Calculated properties

C₁₅H₁₂N₂OS [P1̄, No. 2]; r2SCAN+rVV10; distance to the next valence band: 0.00 eV
CaCeH₅ [I4₁md, No. 109]; r²SCAN; magnetisation: 0.14 T; spin polarisation at Fermi level: 81 %
Cs₄P₆S₁₈Th₂ [P1̄, No. 2]; r2SCAN+rVV10; elastic constant (C24): -0.9 GPa; elastic constant (C25): -0.5 GPa; elastic constant (C26): -5.1 GPa; elastic constant (C34): 3.1 GPa; elastic constant (C35): -4.0 GPa; elastic constant (C36): -0.7 GPa
Ba₅F₂N₄Pu [Amm2, No. 38]; r²SCAN; computed band gap: 0.96 eV